With r2SCAN ΔSCF on r2SCAN+rVV10 geometries, we obtain for a C atom (bonded to H and 2 O) of intact adsorbed HCOOH on aminated monoclinic HfO2(001), with 3.8 bridging NH2 and 3.8 bridging OH per nm² (coverage 0.95 per nm²) (remark: its lab check passed, but had no case like this; the surface is metastable, as it has a lower form; at best metastable, as a reacted form is lower; less sure, as electrons probably drifted into a level that the hole pulls down) a core-level C 1s binding energy (from the vacuum level of the adsorbate-free surface, calibrated to one measured line) of 294.02 eV.
Calculations on CH3CH(CH3)O/Co(0001) with rev-vdW-DF2 yield a net Bader charge on the adsorbate of -0.54 e, a work function change on adsorption (one adsorbate per 0.85 nm²) of -0.86 eV and a highest harmonic wavenumber of the adsorbate of 3014 cm-1.
With r2SCAN with HSE06 band edges, we obtain for a W interstitial defect in zircon (ZrSiO4) (remark: a lower state may be missing; spin-orbit coupling matters here, and is left out; less sure for a partly filled d or f shell; an unsure finite-size correction; a charge may not be stable; the host's gap may be too narrow) a transition level above valence band (+5/+4) of 2.47 eV, a transition level below conduction band (+5/+4) of 3.98 eV, a transition level above valence band (+4/+3) of 2.67 eV and a transition level below conduction band (+4/+3) of 3.78 eV.
With RPBE ΔSCF on r2SCAN+rVV10 geometries, we obtain for a surface Ir atom (bonded to 9 Ir, and to Al of the adsorbate; level with the adsorbate-free surface's top heavy atom; one of 2 alike) beside the adsorbed product of the step AlMe2(OiPr) → AlMe(OiPr)* + Me* on pristine Ir(111) (coverage 0.98 per nm²) (remark: its lab check passed, but had no case like this; the product may have lower forms) a core-level Ir 4f7/2 binding energy (from the Fermi level, calibrated to one measured line) of 60.26 eV and a core-level Ir 4f7/2 binding-energy shift (relative to the substrate's own line) of -0.55 eV.